Calculated properties

YGa2Al3N6 (Cm, no. 8) by LDA (remark: doubtful) => harmonic mean of the directional hole effective masses 2.264 m_e
GeSi5 (Imm2, no. 44), strained +1.2% in shear between [100] and [001] by GFN1-xTB (tight binding) => harmonic mean of the directional hole effective masses 0.286 m_e, strain-induced change in total energy 0.544 meV atom⁻¹, shear stress 0.649 GPa
MoW3S8, sheet by GFN1-xTB (tight binding) (remark: doubtful) => harmonic mean of the directional hole effective masses 1.159 m_e
ZrGeSiO6 (P2, no. 3), fixed TiGeSiO6 cell by rSCAN (remark: doubtful) => harmonic mean of the directional hole effective masses 2.418 m_e
Cd2Zn3S4Se (R3m, no. 160) by PBEsol => harmonic mean of the directional hole effective masses 0.323 m_e
Mg5ZnO6 (C2/m, no. 12), strained +3% in shear between [001] and [010] by PBEsol+U (remark: doubtful) => harmonic mean of the directional hole effective masses 1.998 m_e
LaY5Ta2O14 (C2/m, no. 12) by PBEsol => harmonic mean of the directional hole effective masses 1.954 m_e
K2GeBr6 (P21/c) by PBE (remark: doubtful) => harmonic mean of the directional hole effective masses 2.791 m_e
Ge3Si11 (Imm2), +3% uniaxial strain along [100] by r2SCAN => harmonic mean of the directional hole effective masses 0.200 m_e, strain-induced change in total energy 9.243 meV atom⁻¹, uniaxial tensile stress (negative in compression) 4.739 GPa
ZrSi2C3 (P3m1, no. 156), fixed TiSi2C3 cell by PBE => harmonic mean of the directional hole effective masses 1.806 m_e
Ba2SnTiO6 (Fm-3m, no. 225) by PBEsol (remark: doubtful) => harmonic mean of the directional hole effective masses 1.049 m_e
cubic gallium(III) phosphide, strained +3% in shear between [110] and [001] by PBEsol => harmonic mean of the directional hole effective masses 0.220 m_e, strain-induced change in total energy 3.827 meV atom⁻¹, shear stress 2.037 GPa; vs expt.: unstrained GaP (cubic, F-43m): hole mass 0.6 m_e